Within r2SCAN, Pt$_5$Cr (P$\bar{6}$2m) is found to have a ΔE$_f$ of -0.15 eV per atom.
Zn$_3$Ru$_2$Y (P6/mmm) was studied in r2SCAN, where its bulk modulus K equals 137 GPa.
Within r²SCAN+rVV10, Ba$_6$P$_2$NBr$_3$ (C2/m) is found to have a per-atom electron population of the occupied Br(4p) states of 5.7 and a centre of gravity of the occupied Br 4p states with respect to the top of the valence band of -4.07 eV.
Within r²SCAN+rVV10, MgMn2Te4 (Fd-3m) is found to have a per-atom electron population of the occupied Mn(3d) states of 5.4, a barycentre of the filled part of the Mn 3d band referenced to the Fermi energy of -3.55 eV, a per-atom electron population of the occupied Te(5s) states of 1.9, a barycentre of the filled part of the Te 5s band referenced to the Fermi energy of -11.15 eV, a per-atom electron population of the occupied Te(5p) states of 4.8 and a barycentre of the filled part of the Te 5p band referenced to the Fermi energy of -2.71 eV.
Within r2SCAN, Sr$_2$MgO$_6$H$_6$ (P2$_1$/c) is found to have an E$_{hull}$ of 0.0 meV/atom, a cohesive energy (E$_{coh}$) of 4.37 eV per atom and a crystal density of 3.50 g/cm3.
Within r²SCAN+U, MnZnO$_3$ (C2/m) is found to have a Neel temperature of 30 K, a mean-field critical temperature of 64 K and a Weiss temperature θ$_W$ of 16 K. In the lab, MnZnO3 (high-pressure phase) shows a Néel temperature of 18 K. In the lab, MnZnO3 (ilmenite, R-3) shows a Curie-Weiss temperature of 6 K (dc susceptibility).
PtC$_4$N$_2$H$_{16}$Cl$_6$ (Immm) was studied in r²SCAN+rVV10, where its V$_{zz}$(N) equals 1.55 ×10²¹ V/m², its η of the EFG at N equals 0.97, its absolute value of the nuclear quadrupole coupling constant of nitrogen equals 0.766 MHz, its highest-frequency N NQR line equals 0.760 MHz, its V$_{zz}$(C) equals 4.09 ×10²¹ V/m² and its η of the EFG at C equals 0.03.
V$_2$NbRbO$_8$ (Pnma) was studied in r2SCAN, where its V$_{zz}$(Rb) equals 1.36 ×10²¹ V/m², its η of the EFG at Rb equals 0.95, its absolute value of the nuclear quadrupole coupling constant of rubidium equals 4.40 MHz, its highest-frequency Rb NQR line equals 2.51 MHz, its V$_{zz}$(Nb) equals -2.00 ×10²¹ V/m² and its η of the EFG at Nb equals 0.37.
Within r2SCAN, Co$_4$Sc$_5$Si$_{10}$ (P4/mbm) is found to have a mean Bader charge on scandium atoms of 1.56 e, a mean Bader charge on cobalt atoms of -1.16 e and a mean Bader charge on silicon atoms of -0.32 e.
Within r2SCAN, Ag$_4$Mg$_6$Y (P$\bar{6}$m2) is found to have a bandwidth of hyperbolic dispersion of 0.00 eV and a mean imaginary part of the interband dielectric function from 800 to 2500 nm of 37.
PtCoSr$_2$O$_6$ (P$\bar{1}$) was studied in r²SCAN+U, where its V$_{zz}$(Sr) equals -3.04 ×10²¹ V/m², its η of the EFG at Sr equals 0.60, its absolute value of the nuclear quadrupole coupling constant of strontium equals 22.4 MHz, its highest-frequency Sr NQR line equals 3.63 MHz, its V$_{zz}$(Co) equals 14.6 ×10²¹ V/m² and its η of the EFG at Co equals 0.08.
Within r2SCAN, SnNi$_2$Zr$_2$ (Cmmm) is found to have a R(450 nm) of 51 %, a R(550 nm) of 52 %, a R(633 nm) of 50 % and a R(650 nm) of 49 %.
Within r2SCAN, Ga$_6$In$_{12}$Mg (R$\bar{3}$) is found to have a worst-axis ρ$_{0λ}$ of 15.3 ×10⁻¹⁶ Ω m².
Within HSE06, C$_7$H$_{14}$N$_4$O$_5$S (P1) is found to have a calculated direct gap E$_g$^dir of 5.04 eV and a calculated SOC-corrected band gap of 4.85 eV.
Within r2SCAN, Pt$_2$Si$_3$ (Pnma) is found to have a mean Bader charge on platinum atoms of -1.41 e and a mean Bader charge on silicon atoms of 0.94 e.
Within r2SCAN, Ni$_{12}$Ti (I4/mmm) is found to have a C11 of 348 GPa, a C12 of 131 GPa, a C13 of 142 GPa, a C33 of 317 GPa, a C44 of 69.3 GPa and a C66 of 55.5 GPa.